{"formula": "melt-quenched amorphous PbO-Ga₂O₃ (25 mol% Ga₂O₃, balance PbO)", "xc": "r2SCAN+rVV10", "remark": "a learned potential made the glass; this method failed its lab check; its conductivities tend to be low", "κ_AF(100 K) [W m-1 K-1]": 0.220, "κ_AF(150 K) [W m-1 K-1]": 0.273, "κ_AF(200 K) [W m-1 K-1]": 0.310, "κ_AF(250 K) [W m-1 K-1]": 0.335, "κ_AF(400 K) [W m-1 K-1]": 0.373, "κ_AF(500 K) [W m-1 K-1]": 0.384}
{"formula": "melt-quenched amorphous Si-Al-O-N (cation ratio Si:Al = 81:19, N/(N+O) = 0.5)", "xc": "r2SCAN+rVV10", "remark": "a learned potential made the glass; this method failed its lab check; its conductivities tend to be low", "κ_AF(100 K) [W m-1 K-1]": 0.470, "κ_AF(150 K) [W m-1 K-1]": 0.733, "κ_AF(200 K) [W m-1 K-1]": 0.932, "κ_AF(250 K) [W m-1 K-1]": 1.08, "κ_AF(400 K) [W m-1 K-1]": 1.35, "κ_AF(500 K) [W m-1 K-1]": 1.44}
{"formula": "melt-quenched amorphous In₀.₅₆Al₀.₂₄Zn₀.₂Ox", "xc": "r2SCAN+rVV10", "remark": "a learned potential made the glass; this method failed its lab check; its conductivities tend to be low", "κ_AF(100 K) [W m-1 K-1]": 0.416, "κ_AF(150 K) [W m-1 K-1]": 0.556, "κ_AF(200 K) [W m-1 K-1]": 0.656, "κ_AF(250 K) [W m-1 K-1]": 0.725, "κ_AF(400 K) [W m-1 K-1]": 0.832, "κ_AF(500 K) [W m-1 K-1]": 0.864}
{"formula": "melt-quenched amorphous Sb–S (37 at.% Sb and 63 at.% S)", "xc": "r2SCAN+rVV10", "remark": "a learned potential made the glass; this method failed its lab check; its conductivities tend to be low", "κ_AF(600 K) [W m-1 K-1]": 0.216}
{"formula": "melt-quenched amorphous Ge–Te–Se–S (14 at.% Ge, 34 at.% Te, 30 at.% Se and 22 at.% S)", "xc": "r2SCAN+rVV10", "remark": "a learned potential made the glass; this method failed its lab check; its conductivities tend to be low", "κ_AF(100 K) [W m-1 K-1]": 0.119, "κ_AF(150 K) [W m-1 K-1]": 0.124, "κ_AF(200 K) [W m-1 K-1]": 0.127, "κ_AF(250 K) [W m-1 K-1]": 0.128, "κ_AF(400 K) [W m-1 K-1]": 0.129, "κ_AF(500 K) [W m-1 K-1]": 0.129}
{"formula": "amorphous Si76P24 oxide", "xc": "r2SCAN+rVV10", "remark": "a learned potential made the glass; this method failed its lab check; its conductivities tend to be low", "κ_AF(600 K) [W m-1 K-1]": 1.11}
{"formula": "melt-quenched amorphous Al-Si-La-O-N (cation ratio Al:Si:La = 61:21:18, N/(N+O) = 0.4)", "xc": "r2SCAN+rVV10", "remark": "a learned potential made the glass; this method failed its lab check; its conductivities tend to be low", "κ_AF(600 K) [W m-1 K-1]": 1.22}
{"formula": "melt-quenched amorphous Hf₀.₅₇Si₀.₃₅Sr₀.₀₈Ox", "xc": "r2SCAN+rVV10", "remark": "a learned potential made the glass; this method failed its lab check; its conductivities tend to be low", "κ_AF(100 K) [W m-1 K-1]": 0.335, "κ_AF(150 K) [W m-1 K-1]": 0.451, "κ_AF(200 K) [W m-1 K-1]": 0.537, "κ_AF(250 K) [W m-1 K-1]": 0.600, "κ_AF(400 K) [W m-1 K-1]": 0.710, "κ_AF(500 K) [W m-1 K-1]": 0.747}
{"formula": "amorphous Ti38Nb29Si17Al16 oxide", "xc": "r2SCAN+rVV10", "remark": "a learned potential made the glass; this method failed its lab check; its conductivities tend to be low", "κ_AF(100 K) [W m-1 K-1]": 0.454, "κ_AF(150 K) [W m-1 K-1]": 0.644, "κ_AF(200 K) [W m-1 K-1]": 0.780, "κ_AF(250 K) [W m-1 K-1]": 0.879, "κ_AF(400 K) [W m-1 K-1]": 1.05, "κ_AF(500 K) [W m-1 K-1]": 1.11}
{"formula": "melt-quenched amorphous In–Ge–Te–Se (14 at.% In, 29 at.% Ge, 17 at.% Te and 40 at.% Se)", "xc": "r2SCAN+rVV10", "remark": "a learned potential made the glass; this method failed its lab check; its conductivities tend to be low", "κ_AF(600 K) [W m-1 K-1]": 0.172}
{"formula": "melt-quenched amorphous Sn–Se (7 at.% Sn and 93 at.% Se)", "xc": "r2SCAN+rVV10", "remark": "a learned potential made the glass; this method failed its lab check; its conductivities tend to be low", "κ_AF(100 K) [W m-1 K-1]": 0.122, "κ_AF(150 K) [W m-1 K-1]": 0.128, "κ_AF(200 K) [W m-1 K-1]": 0.130, "κ_AF(250 K) [W m-1 K-1]": 0.131, "κ_AF(400 K) [W m-1 K-1]": 0.132, "κ_AF(500 K) [W m-1 K-1]": 0.133}
{"formula": "melt-quenched amorphous BCNH (atomic ratio B:C:N:H = 49:24:10:17, 2.634 g/cm3)", "xc": "r2SCAN+rVV10", "remark": "a learned potential made the glass; the glass is under strong stress; this method failed its lab check; its conductivities tend to be low", "κ_AF(100 K) [W m-1 K-1]": 0.463, "κ_AF(150 K) [W m-1 K-1]": 0.849, "κ_AF(200 K) [W m-1 K-1]": 1.21, "κ_AF(250 K) [W m-1 K-1]": 1.52, "κ_AF(400 K) [W m-1 K-1]": 2.13, "κ_AF(500 K) [W m-1 K-1]": 2.35}
{"formula": "melt-quenched amorphous Ge–As–Se (45 at.% Ge, 6 at.% As and 49 at.% Se)", "xc": "r2SCAN+rVV10", "remark": "a learned potential made the glass; this method failed its lab check; its conductivities tend to be low", "κ_AF(600 K) [W m-1 K-1]": 0.194}
{"formula": "melt-quenched amorphous Si₀.₅₄B₀.₃₁P₀.₁₅Ox", "xc": "r2SCAN+rVV10", "remark": "a learned potential made the glass; this method failed its lab check; its conductivities tend to be low", "κ_AF(600 K) [W m-1 K-1]": 0.930}
{"formula": "melt-quenched amorphous Zr₀.₅La₀.₃Hf₀.₂Ox", "xc": "r2SCAN+rVV10", "remark": "a learned potential made the glass; this method failed its lab check; its conductivities tend to be low", "κ_AF(600 K) [W m-1 K-1]": 0.973}
{"formula": "melt-quenched amorphous Si-Ca-O-N (cation ratio Si:Ca = 68:32, N/(N+O) = 0.23)", "xc": "r2SCAN+rVV10", "remark": "a learned potential made the glass; this method failed its lab check; its conductivities tend to be low", "κ_AF(600 K) [W m-1 K-1]": 1.06}